Calculated properties

Q: What does r2SCAN+U give for CoO5Ra3 (#140)?
A: The electron effective mass mn* (density of states) is 3.8 m₀, the NC (300 K) is 1.9e+20 per cm³, the E(next same-spin CB) − E(lowest CB) is 0.04 eV, the mh* is 1.3 m₀, the m*_DOS,h is 6.7 m₀ and the effective density of states in the valence band at 300 K is 4.3e+20 per cm³.

Q: What does r2SCAN give for Ce2PuTaN6 (P21/c)?
A: The electron effective mass mn* (density of states) is 7.3 m₀, the NC (300 K) is 4.9e+20 per cm³, the E(next same-spin CB) − E(lowest CB) is 0.00 eV, the spin splitting between the conduction band edges is 0.13 eV, the mh* is 2.5 m₀ and the m*_DOS,h is 5.5 m₀.